Calculated properties

| crystal | space group | method | remark | energy of mixing from CsNaH2O2 and CsLiH2O2 in the Pm structure [meV/atom] |
|---|---|---|---|---|
| Cs₂H₄LiNaO₄ | Cm | PBE | doubtful: it includes the strain energy of another functional's geometry | -2.532 |